Simulation summary

1. interstitial Fe inside the layer in free-standing monolayer 1T-PtSe2: HSE06 (remark: a hybrid suits the metal reservoir poorly; not checked against measurements) formation energy when neutral (from bcc Fe) 1.27 eV
2. adjacent Nb_Mo–Cl_S complex in free-standing monolayer 2H-MoS₂: rev-vdW-DF2 (remark: such values missed their lab check) transition level above valence band (0/-1) 2.02 eV, transition level below conduction band (0/-1) -0.29 eV, transition level relative to the vacuum level (0/-1) -4.14 eV
3. baddeleyite (ZrO₂), substitutional aluminum on the zirconium site next to substitutional carbon on the oxygen site, charge 0, spin 1/2, on the O site with 3 Zr at a mean 2.09 Å, about C1 symmetry, nucleus: O with 3 Zr at 2.10 to 2.19 Å, 2.76 Å from the atom with the most spin: r²SCAN on HSE06 geometries (remark: this charge is never the stable one; in a test radical the isotropic part was over 25% off the all-electron value) isotropic ¹⁷O hyperfine coupling a -15.6 MHz, axial ¹⁷O hyperfine coupling b (A∥ = a + 2b) -5.77 MHz
4. an extra Co atom in amorphous Al2SiO5, charge +2, mean over cells: HSE06 on r²SCAN geometries (remark: not checked against measurements; a learned potential made the glass) barrier to migrate 10 Å from its lowest site 2.40 eV
5. a shorted capacitor of polar (Pca21) ZrO2 (001) between W(110) electrodes, 8 cation planes thick, bcc W strained to fit the film, abrupt single-domain model, polarization counted from cubic fluorite, with 1/2 N added for each outermost cation at its top interface, polarized toward the top interface: PBEsol with a finer k-mesh on r²SCAN+rVV10 geometries (remark: not checked against measurements; includes any change in the interface's reconstruction) energy change from the stoichiometric interface (relative to N2 at 0 K, uncorrected) -2.09 eV per N added
6. monoclinic HfO₂(1̄11) with a hydroxylated surface: terminal OH 2.3 nm⁻², bridging OH 2.3 nm⁻², H₂O 2.3 nm⁻², reaction O-H* + ZrCp(NMe2)3 → O-Zr(C5H5)(NMe2)2* + HNMe2 (first ligand exchange), 1.31 nm² surface cell: transition-state theory on r²SCAN+rVV10 (remark: this method missed its lab check on barriers) log10 of the rate constant of crossing the barrier in s⁻¹ (from the adsorbed state, 100 °C) 10.4, log10 of the rate constant of crossing the barrier in s⁻¹ (from the adsorbed state, 200 °C) 11.0, log10 of the rate constant of crossing the barrier in s⁻¹ (from the adsorbed state, 300 °C) 11.4, log10 of the rate constant of crossing the barrier in s⁻¹ (from the adsorbed state, 400 °C) 11.6
7. clean anatase TiO₂(001), etch step *TiCl + HCl(g) → *TiCl-Cl + H (on 1 O) (HCl splitting its H-Cl bond; once the site has reacted with 1 HCl), 1.28 nm² surface cell: HSE06-D3(BJ)//r²SCAN+rVV10 (remark: not checked against measurements; other bonds change too; the product isn't quite the equation's; the surface is metastable, as it has a lower form) reaction energy (from the separated reactants to the product) -0.78 eV
8. elementary step H₂O* → OH* + H* on Br-covered Mo(321) with 7.2 preadsorbed Br atoms per nm², surface cell area 1.11 nm²: optB88-vdW//rev-vdW-DF2 (remark: not checked against measurements) reaction energy (each species adsorbed separately) -1.25 eV
9. Al_Ga near the interface of pseudomorphic Al₀.₂₅Ga₀.₇₅N on GaN(0001), depth 1.0 Å in GaN, interface 1 = Ga-polar (0001) GaN meeting Al₀.₂₅Ga₀.₇₅N, 4 N nearest neighbours: HISS (remark: one site in one model; shallow levels aren't counted) stable charge across the gap of GaN 0.00 e
10. Ru in P63/mmc, adsorbed atomic Si on the (0001) surface, unreconstructed, with the A step (close-packed, with a square microfacet), on the vicinal (01-19) surface with terraces 10.5 Å wide on average, between A and B steps in turn, one Si per 8.1 Å of step: r²SCAN+rVV10 on rescaled PBEsol geometries (remark: this method missed its lab check) binding energy to the step (from its best terrace site to its best step site, positive if it gathers at steps) 1.17 eV, change in the step energy per length (on moving the Si from the terrace to the step) -144 meV/Å, log10 of the ratio of its best step site's occupancy to its best terrace site's (dilute Boltzmann estimate at 25 °C) 19.7, log10 of the ratio of its best step site's occupancy to its best terrace site's (dilute Boltzmann estimate at 200 °C) 12.4, log10 of the ratio of its best step site's occupancy to its best terrace site's (dilute Boltzmann estimate at 400 °C) 8.7
11. amorphous Ga-Zn mixed oxide with a molar Ga-to-Zn ratio of 1:5, Zn atom (bonded to 3 O and 1 H; to 4 O without the defect; 1.61 Å from the defect) at an O vacancy holding one H (charge +1; as H on metal; the missing O was bonded to 4 Zn; nearest metals Zn at 1.6 Å, Zn at 2.0 Å, Zn at 2.1 Å, Zn at 2.9 Å and Zn at 3.5 Å): r2SCAN (remark: such values missed their lab check; a learned potential made the glass) quadrupole coupling C_Q of ⁶⁷Zn -24.0 MHz, field-gradient asymmetry η 0.16
12. amorphous In-Ga-Zn oxide (In:Ga:Zn = 2:2:1), O atom (neighbours Ga at 1.95 Å (which has 5 O), Zn at 2.09 Å (5 O), In at 2.11 Å (5 O), In at 2.15 Å (6 O)), defect-free, quenched sample 6, 1 eV broadening, energy scale calibrated to ZnO's measured peak: LAK with a full core hole on r²SCAN geometries (remark: such values missed their lab check; a learned potential made the glass) onset of the O K-edge absorption (where the cross-section reaches 0.25 Mb) 532.29 eV, centroid of the O K-edge absorption (over 528 to 548 eV) 538.61 eV, peak energy of the O K-edge absorption (1st of 2 peaks) 535.5 eV, peak energy of the O K-edge absorption (2nd of 2 peaks) 539.7 eV